Formula	Space group	Method	Result
rhombohedral CsNp3Rb2S8	R3m	r2SCAN+rVV10	μ_0M_s 0.075 T
cubic AlCCr3	Pm-3m	r²SCAN	μ_0M_s 1.33 T; Fermi-level spin polarization -24 %